DFT results

r2SCAN meta-GGA gives Y3ScNi8 [R3m] a reflectivity (450 nm) of 57 %, a reflectivity (550 nm) of 62 %, a reflectivity (633 nm) of 67 % and a reflectivity (650 nm) of 67 %.
r2SCAN meta-GGA gives tetragonal Al9Ga2Zn [P4/mmm] a reflectivity (450 nm) of 91 %, a reflectivity (550 nm) of 90 %, a reflectivity (633 nm) of 88 % and a reflectivity (650 nm) of 87 %.